When C9H13N5O6 in P-1 is calculated with r2SCAN + spin-orbit coupling, the valence spin splitting is 0.00 meV, the valence spin splitting coefficient α is 0.00 eV Å, the conduction spin splitting is 0.00 meV and the conduction spin splitting coefficient α is 0.00 eV Å.